Calculated properties

Mo(110) (clean surface), Mo(CO)6 adsorbed on a full inhibitor layer of (dimethylamino)trimethylsilane (bound by SiMe3(NMe2) → SiC5H14N* + ½ H2; 2.0 per nm²), 1.54 nm² surface unit cell / r2SCAN+rVV10 (remark: it binds more strongly between the inhibitors; its electronic state is in doubt) / minimum O(molecule)–H(inhibitor) distance: 2.43 Å / h(Mo) of the precursor above the uppermost heavy atom of the unperturbed layer: 2.4 Å / adsorbate net charge from Bader analysis: -0.09 e
Ru(0001), with a full layer of H in fcc hollows, C atom (in C11H24HfN3, which has no bond to the surface; bonded to 3 H and N; 7.1 Å above the adsorbate-free surface's top heavy atom; one of 5 alike) of reacted HfCp(NMe2)3 (turned into C11H24HfN3 (with H from the slab, with no bond to the surface)), coverage 0.99 per nm² / PBEsol ΔSCF on r2SCAN+rVV10 geometries (remark: its lab check passed, but had no case like this; other products may be lower; the hole is probably overscreened in this small cell; a charge-transfer final state, so the main line may lie higher) / C 1s binding energy (referenced to the Fermi level, calibrated to one measured line): 287.12 eV
amorphous indium-gallium oxide (3:1 In:Ga), O atom (of a hydroxyl; neighbours Ga at 1.92 Å (which has 5 O), In at 2.14 Å (6 O), In at 2.25 Å (6 O); H at 1.021 Å; 1.02 Å from the defect) at interstitial H (charge +1; as a hydroxyl; nearest metals Ga at 2.4 Å, In at 2.5 Å, Ga at 2.5 Å, In at 2.5 Å and In at 2.6 Å) / HSE06 on r2SCAN geometries (remark: such values missed their lab check; a learned potential made the glass; the structure isn't a minimum in HSE06) / ¹⁷O quadrupolar coupling constant C_Q: -3.69 MHz / EFG asymmetry parameter η: 0.17
NCO⁺ formation by elimination of neutral HfCl3 from gas-phase HfCl3(NCO)⁺ / ωB97M-V//ωB97X-D3(BJ) (remark: not checked against measurements) / fragmentation energy at 0 K: 6.02 eV
Cu(111) (clean surface), reaction HfCp(NMe2)3 → Hf(C5H5)(NMe2)2* + NMe2* (HfCp(NMe2)3 = (cyclopentadienyl)tris(dimethylamido)hafnium) at a full inhibitor layer of butanethiol (bound by BuSH → C4H9S* + ½ H2; 6.1 per nm²), less one molecule per cell,, 1.48 nm² surface unit cell / optB88-vdW//r2SCAN+rVV10 (remark: not checked against measurements; a surface atom is drawn up, over an unknown barrier; from a constrained structure, not a true saddle; its electronic state is in doubt) / apparent activation energy relative to the separated reactants: 2.75 eV / E_a from the adsorbed state: 3.76 eV / transition-state energy difference between the inhibited and uninhibited surfaces (inhibited − uninhibited, each at its best site): 3.15 eV
ionizing collision of an electron with a free MnF4 molecule producing MnF3 + F⁺ + 2e / r2SCAN-D4//ωB97X-D3(BJ) (remark: not checked against measurements) / thermodynamic energy threshold E_thr at 0 K: 20.60 eV
Ce-doped rutile TiO2 (2 Ce replacing Ti in 8 formula units), one quasi-random cell, stress-free, space group P1, the ideal rutile cell's axes a ≤ b, single domain at 0 K and fixed strain / DFT (PBEsol) (remark: the same calculation in r2SCAN+rVV10 missed its lab check; the rutile cell is partly reconstructed; the cell is polar, so this may be a frozen ferroelectric's response; undoped rutile TiO2 comes out much too soft) / minimum eigenvalue of the total (electronic + ionic) dielectric tensor: 57.3 / intermediate principal static dielectric constant: 60.9 / largest principal zero-frequency dielectric constant: 74.5
dissociation of adsorbed SiH3CH3 to adsorbed CH3 and SiH3 on Si-terminated TiSi(210) (lattice constants b < c < a) / rev-vdW-DF2 (remark: not checked against measurements) / reaction energy E_rxn, non-interacting separate adsorbates: 0.37 eV
polar orthorhombic (Pca21) HfO2 with In on 6.25% of the cation sites and compensating vacancies on 1.56% of the O sites, stress-free, one quasi-random Hf30In2O63 cell / HSE06 hybrid DFT (remark: not checked against measurements) / a-axis length: 5.246 Å / unit-cell dimension along the b axis: 5.043 Å / lattice constant c: 5.079 Å
gas-phase reaction Sr(OtBu)2 → Sr(OtBu) + OtBu / a collision-limit estimate on ωB97M-V//PBE0-D3(BJ) (remark: not checked against measurements) / log₁₀ of the upper-bound high-pressure-limit rate coefficient in s⁻¹ at 200 °C: -25.4 / log₁₀ of the upper-bound high-pressure-limit rate coefficient in s⁻¹ at 300 °C: -17.8 / log₁₀ of the upper-bound high-pressure-limit rate coefficient in s⁻¹ at 400 °C: -12.4
oxygen vacancy in amorphous In–Ga–O (In:Ga = 1:1), E_F at the CBM, referenced to ½O2 / HSE06 (relaxed in HSE06) (remark: a learned potential made the glass; not checked against measurements) / SD of E_form over sites (charge state +2): 0.76 eV
the gas-phase dissociative electron attachment e⁻ + GaI2 → GaI + I⁻ / PBE0-D3(BJ)//ωB97X-D3(BJ) (remark: not checked against measurements) / thermodynamic energy threshold E_thr at 0 K: -1.77 eV
amorphous TiO2 with 4.1 OH per nm², reaction O-H* + Ru(EtCp)(NC4H4) → O-Ru(EtCp)* + pyrrole (Ru(EtCp)(NC4H4) = (ethylcyclopentadienyl)(pyrrolyl)ruthenium), 1.46 nm² cell, gas at 10 Pa / transition-state theory on r2SCAN+rVV10 (remark: not checked against measurements; one patch of a glass that a learned potential made; with estimated vibrations) / k_B T² d ln k_des/dT for the gaseous product at 250 °C: 0.89 eV / log10 of the prefactor of desorption of the gaseous product in s⁻¹ at 250 °C: 16.2 / log10(k_des/s⁻¹) of the gaseous product at 250 °C: 7.6
CH3CCHCCH adsorbate on NiSi2(111), Si-terminated / optB88-vdW//rev-vdW-DF2 (remark: the same calculation in rev-vdW-DF2 missed its lab check) / formation energy w.r.t. CH4(g) + H2(g): 5.38 eV
pristine (-111) facet of m-ZrO2 / HSE06 ΔSCF on r2SCAN+rVV10 geometries (remark: its lab check passed, but had no case like this; its calibration, in a metal, may not carry over) / Zr 3d5/2 core ionization energy at an interior site around 4 Å deep (from the vacuum level, calibrated to one experimental peak): 186.76 eV
Ge (Fd-3m), (111) CTB, in-plane biaxial strain of +2% (positive = tensile) / PBEsol on r2SCAN geometries (remark: not checked against measurements) / planar fault energy: 40.2 mJ/m²
gas-phase dissociative ionization e⁻ + MnCp(NH2) → Mn(NH2) + Cp⁺ + 2 e⁻ / r2SCAN-D4//ωB97X-D3(BJ) (remark: not checked against measurements; a ground state's spin is unsure) / thermodynamic energy threshold E_thr at 0 K: 11.42 eV
a-SiCN:H (39 at.% H, Si36N22C28H54), reaction Si-CH3 + H2S → Si-SH + CH4 of one molecule with one Si-CH3 bond, single site chosen for a low-energy product: bond length 1.87 Å, Si under attack with 2 N and 2 C neighbors, departing C with 3 H and 1 Si neighbors and angles to the bond of 109°, 110° and 114° / r2SCAN+rVV10 (remark: the glass is a bond-switching model) / ΔE_ZPE (free gas + empty glass → pre-reactive complex): 0.09 eV / vibrational zero-point term in the reaction energy (starting from the free molecule and the gas-free glass, ending with the by-product as free gas): 0.07 eV
Si–Ar pair (neutral atoms, isolated), lowest electronic state found, relative to the separated-atom limit / scalar-relativistic ωB97M-V (remark: not checked against measurements) / pair potential V(r) at r = 0.45 Å: 865.8 eV / pair potential V(r) at r = 0.5 Å: 642.4 eV / pair potential V(r) at r = 0.6 Å: 380.0 eV / pair potential V(r) at r = 0.7 Å: 244.0 eV / pair potential V(r) at r = 0.8 Å: 166.9 eV / pair potential V(r) at r = 0.9 Å: 116.9 eV
the gas-phase ligand exchange MoO2I2 + BH3 → MoH(O)2I + BH2I / CCSD(T)//ωB97X-D3(BJ) (remark: not checked against measurements) / 298 K reaction enthalpy: 63.9 kJ/mol
Co(0001) (clean surface), reaction Ru(EtCp)2 → Ru(EtCp)* + EtCp* (Ru(EtCp)2 = bis(ethylcyclopentadienyl)ruthenium), 0.84 nm² slab cell, gas phase at 10 Pa / transition-state theory on r2SCAN+rVV10 (remark: this method missed its lab check on sticking probabilities; a higher saddle may lie on the way; a lower, reacted state exists; crowded by its periodic images; the product can fall back, so it assumes a further step that takes 1 s) / log10 of the site-normalised net rate (s⁻¹) at 150 °C, parallel reactions not considered: 4.1 / log10 of the site-normalised net rate (s⁻¹) at 250 °C, parallel reactions not considered: 4.1 / log10 of the site-normalised net rate (s⁻¹) at 350 °C, parallel reactions not considered: 3.6 / log10 of the site-normalised net rate (s⁻¹) at 450 °C, parallel reactions not considered: 1.6
wurtzite (B4) ZnO with a bare (10-10) surface, surface Zn atom (bonded to 3 O, and to Cl of the adsorbate; 0.1 Å below the adsorbate-free surface's top heavy atom) beside the adsorbed product of the step MoO2Cl2 → MoO2Cl* + Cl*, coverage 0.75 × 10¹⁴ cm⁻² / r2SCAN ΔSCF on r2SCAN+rVV10 geometries (remark: its lab check passed, but had no case like this; its calibration, in a metal, may not carry over; the product may have lower forms) / Zn 2p3/2 XPS binding energy referred to the vacuum level of the surface before adsorption and calibrated to a single measured peak: 1026.37 eV
gaseous TeHI / PBE0-D3(BJ) / coordination bond length Te-H, central atom to ligand: 1.660 Å / coordination bond length Te-I, central atom to ligand: 2.687 Å / IAO charge on the central Te: 0.12 e / QTAIM charge on the central Te: 0.40 e
reaction Si2H6* → 2 SiH3* on Si-terminated C54-TiSi2(111) precovered with 4.4 CH3CH(CH3)O per nm², 1.36 nm² surface supercell / r2SCAN+rVV10//rev-vdW-DF2 (remark: not checked against measurements; the surface itself rearranges; the layer rearranges into a lower form than its reference; an adsorbed state may be short-lived; the layer has a lower arrangement that the search missed; the search may have missed a lower arrangement of the layer) / reaction energy E_rxn, non-interacting separate adsorbates: 0.70 eV
Cl-loss channel forming CBr⁻ in DEA to gaseous CClBr / ωB97M-V//ωB97X-D3(BJ) (remark: not checked against measurements) / thermodynamic energy threshold E_thr at 0 K: 1.97 eV
gaseous RhCp(CNMe)⁺, cation of: (cyclopentadienyl)(methyl isocyanide)rhodium / ωB97M-V//ωB97X-D3(BJ) / spin multiplicity of the ground state: 2
ThSi2-type BaGe2, structure optimized with r2SCAN / r2SCAN meta-GGA / Fermi velocity averaged over the Fermi surface: 4.93 ×10⁵ m/s
β-Si3N4(0001) with surface group densities of 6.0 nm⁻² (OH) and 6.0 nm⁻² (NH), tetrakis(dimethylamido)hafnium adsorbed, 1.50 nm² surface unit cell / transition-state theory on r2SCAN+rVV10 (remark: not checked against measurements; the slab has a lower form) / Arrhenius desorption activation energy of the intact molecule at 250 °C: 0.95 eV / log10 of the pre-exponential for desorption of the adsorbed molecule without reaction, in s⁻¹, at 250 °C: 20.6 / lg(k_des/s⁻¹), molecular desorption, T = 150 °C: 9.3 / lg(k_des/s⁻¹), molecular desorption, T = 250 °C: 11.5 / lg(k_des/s⁻¹), molecular desorption, T = 350 °C: 12.9
near-interfacial O vacancy with incorporated hydrogen and fluorine in the all-amorphous SiO2/InGaZnO4 heterostructure (model no. 2), in the amorphous SiO2, 0.4 Å away from interface 1 / r2SCAN meta-GGA (remark: one site in one model; includes a wider rearrangement of the stack; not checked against measurements) / binding energy (positive if bound) relative to a free H atom and a free F atom (charge 0 before and after): 7.37 eV
adsorbate-free W(100), one impact of a neutral 25 eV He atom, incident along the normal, on a line that passes 0.42 Å from W at the top and 1.76 Å from W 1.5 Å below the top, slab at 0 K, at the moment of the greatest force on the projectile / RPBE on r2SCAN geometries (remark: not checked against measurements; one trajectory, not a mean) / P.E. w.r.t. the resting slab and a non-interacting projectile: 21.59 eV
near-interfacial V_O in an amorphous HfO2/InGa3Zn2O8 bilayer, both layers amorphous, 2.0 Å into the amorphous HfO2 from interface 1, total charge +1, reaction: H in the O vacancy → the vacancy + H on a nearby anion / HSE06 hybrid DFT (remark: one path at one site in one model; may include a change elsewhere in the stack; not checked against measurements) / E_TS − E_IS: 1.57 eV
the aqueous equilibrium [MoO2(OH)2(H2O)] + C2H5NO2 ⇌ [MoO2(C2H4NO2)(OH)(H2O)] + H2O, ligand, in any protonation state: glycinate / ωB97M-V/SMD//B3LYP-D4 with 12 explicit outer waters plus a DLPNO-CCSD(T) correction found without them (remark: not checked against measurements, and ωB97M-V/SMD's mean absolute error on binding constants is 1.8 log units) / base-10 logarithm of the equilibrium constant at 25 °C: 4.0